DFT results

TiVC₂ (R3̄m), +2% biaxial strain in the (11-20) plane
functional: vdW-DF
density of states within about 0.2 eV of the Fermi energy: 0.451 states/eV per atom
⟨vF⟩: 3.810 10⁵ m/s

Ta₂AlCN₂ (Pm)
functional: DFT (PBEsol)
density of states within about 0.2 eV of the Fermi energy: 0.349 states/eV per atom

FeCoPtNi (Pmmm), +0.8% biaxial strain in the (010) plane
functional: DFT-LDA
density of states within about 0.2 eV of the Fermi energy: 0.798 states/eV per atom
⟨vF⟩: 3.447 10⁵ m/s
spin polarization near the Fermi level: -35.36 %
highest spin moment of any atom: 2.743 μB

CoNiAl (P3m1)
functional: SCAN
density of states within about 0.2 eV of the Fermi energy: 0.767 states/eV per atom
⟨vF⟩: 3.099 10⁵ m/s
spin polarization near the Fermi level: -50.54 %
highest spin moment of any atom: 1.661 μB

IrOTe (P3m1)
functional: DFT-LDA
density of states within about 0.2 eV of the Fermi energy: 1.075 states/eV per atom
⟨vF⟩: 2.266 10⁵ m/s

YAu2Cd (Fm-3m), on the lattice of YAu2In
functional: WC
density of states within about 0.2 eV of the Fermi energy: 0.536 states/eV per atom
⟨vF⟩: 7.270 10⁵ m/s

rutile tungsten dioxide (P4₂/mnm)
functional: r2SCAN meta-GGA
density of states within about 0.2 eV of the Fermi energy: 0.229 states/eV per atom

MnCoPtNi (Pmmm)
functional: WC
density of states within about 0.2 eV of the Fermi energy: 1.120 states/eV per atom
⟨vF⟩: 2.550 10⁵ m/s
spin polarization near the Fermi level: 33.95 %
highest spin moment of any atom: 2.839 μB

In₂GaTe₂Se (Immm), -3% uniaxial strain along [010]
functional: r2SCAN meta-GGA
density of states within about 0.2 eV of the Fermi energy: 0.397 states/eV per atom
total energy per atom referenced to zero strain: 6.484 meV atom⁻¹
uniaxial stress σ (positive in tension): -2.693 GPa

IrRh (P4/mmm), -1.5% biaxial strain in the (001) plane
functional: DFT-LDA
density of states within about 0.2 eV of the Fermi energy: 1.135 states/eV per atom
⟨vF⟩: 6.017 10⁵ m/s

WGeO₄ (P4/mmm)
functional: LDA (VWN)
density of states within about 0.2 eV of the Fermi energy: 0.524 states/eV per atom

Ta₃V (P2/m), -1.6% biaxial strain in the (001) plane
functional: DFT (PBEsol)
density of states within about 0.2 eV of the Fermi energy: 1.444 states/eV per atom
total energy per atom referenced to zero strain: 7.004 meV atom⁻¹
half-trace of the in-plane stress tensor (compression negative): -4.445 GPa